DFT results

1. amorphous Sn0.5In0.3Ge0.2O1.85: r²SCAN+rVV10 (remark: a learned potential made the glass; this method failed its lab check; its conductivities tend to be low) thermal conductivity (Allen-Feldman, 100 K) 0.409 W/m·K, thermal conductivity (Allen-Feldman, 150 K) 0.541 W/m·K, thermal conductivity (Allen-Feldman, 200 K) 0.633 W/m·K, thermal conductivity (Allen-Feldman, 250 K) 0.698 W/m·K, thermal conductivity (Allen-Feldman, 400 K) 0.800 W/m·K, thermal conductivity (Allen-Feldman, 500 K) 0.832 W/m·K
2. amorphous Sc0.29Ti0.27Zr0.25La0.19O1.76: r²SCAN+rVV10 (remark: a learned potential made the glass; this method failed its lab check; its conductivities tend to be low) thermal conductivity (Allen-Feldman, 600 K) 1.13 W/m·K
3. amorphous HfLaOxNy (Hf:La = 64:36, O:N = 87:13): r²SCAN+rVV10 (remark: a learned potential made the glass) volumetric mass density 8.123 g/cm3, modulus of elasticity 110.115 GPa, mean number of nearest neighbours around a cation 6.250, average bond length 2.258 Å, formation energy -3.458 eV atom⁻¹
4. amorphous As0.29Te0.56Se0.15: r²SCAN+rVV10 (remark: a learned potential made the glass; this method failed its lab check; its conductivities tend to be low) thermal conductivity (Allen-Feldman, 600 K) 0.132 W/m·K
5. amorphous Ge27Sb11As9Se53: HSE06 (remark: a learned potential made the glass) theoretical E_g (without band tails) 1.928 eV
6. amorphous La56Si44 oxynitride with 27% N: r2SCAN (remark: a learned potential made the glass) formation energy -2.841 eV atom⁻¹
7. amorphous SiBOxNy (Si:B = 80:20, O:N = 47:53): r²SCAN+rVV10 (remark: a learned potential made the glass; the cells have voids) electronic dielectric constant 3.06, static dielectric constant (electronic + ionic) 5.85
8. amorphous Ge0.38As0.32S0.3: r²SCAN+rVV10 (remark: a learned potential made the glass; this method failed its lab check; its conductivities tend to be low) thermal conductivity (Allen-Feldman, 100 K) 0.202 W/m·K, thermal conductivity (Allen-Feldman, 150 K) 0.221 W/m·K, thermal conductivity (Allen-Feldman, 200 K) 0.229 W/m·K, thermal conductivity (Allen-Feldman, 250 K) 0.234 W/m·K, thermal conductivity (Allen-Feldman, 400 K) 0.239 W/m·K, thermal conductivity (Allen-Feldman, 500 K) 0.240 W/m·K